First-principles data

Calculations on Sc3ReN4 [No. 221] with GGA-PBEsol yield a modulus of rigidity of 152 GPa and a modulus of elasticity in tension of 381 GPa.